rhombohedral InCdSbSe in R3m by r²SCAN+SOC (remark: The undoped crystal's own electrons and holes change the coefficient by 10 μV/K or more up to 10¹⁸ per cm³ at 300 K, up to 10¹⁹ at 600 K and up to 10²⁰ at 900 K, and the second set's often at heavier doping and lower temperature too. Those values, of which some even have their sign reversed, hang on the gap, and on giving electrons and holes the same relaxation time. r2SCAN usually makes a gap too narrow. HSE06 gives these bands a gap of 0.18 eV) => electrical conductivity per relaxation time σ/τ of the undoped material at 300 K 0.40 ×10¹⁸ per Ω m s, electrical conductivity per relaxation time σ/τ of the undoped material at 600 K 1.2 ×10¹⁸ per Ω m s, electrical conductivity per relaxation time σ/τ of the undoped material at 900 K 2.2 ×10¹⁸ per Ω m s